Calculated properties

When trigonal PtSe2 (space group P-3m1) is calculated with r2SCAN0 (remark: it relaxed far from the starting structure), the theoretical smallest direct band-gap energy Eg,dir is 2.24 eV.